First-principles data

formula  space group  case  functional  result
hexagonal TaHfC₂  P-6m2  -  LDA  average DOS within approximately ±0.2 eV of the Fermi level 0.288 states/eV per atom; average vF 6.022 10⁵ m/s
hexagonal WTaS₂Se₂  P-6m2  -  r²SCAN  average DOS within approximately ±0.2 eV of the Fermi level 0.423 states/eV per atom
cubic platinum (Pt)  Fm-3m  -  GGA-PBE  average DOS within approximately ±0.2 eV of the Fermi level 1.896 states/eV per atom; average vF 3.995 10⁵ m/s
trigonal Ge₃Si₂C₃  P3m1  -  r²SCAN  average DOS within approximately ±0.2 eV of the Fermi level 0.247 states/eV per atom
trigonal CdSnSb₂  P3m1  +1% uniaxial deformation along [0001]  PW91  average DOS within approximately ±0.2 eV of the Fermi level 0.272 states/eV per atom
tetragonal NiCuAl₂  P4/mmm  (100) in-plane biaxial strain of +1%  GGA-PBE  average DOS within approximately ±0.2 eV of the Fermi level 0.229 states/eV per atom; average vF 9.180 10⁵ m/s; elastic strain energy 1.395 meV per atom; mean in-plane normal stress in the tension-positive convention 1.809 GPa
rhombohedral InGaCuO₄  R3m  +2% uniaxial deformation along [0001]  SCAN  average DOS within approximately ±0.2 eV of the Fermi level 0.128 states/eV per atom; spin polarisation in the vicinity of the Fermi level -93.83 %; largest single-site spin moment (m_max) 0.716 μB
trigonal Si₄C₃Ge  P3m1  -  GGA-PBE  average DOS within approximately ±0.2 eV of the Fermi level 0.217 states/eV per atom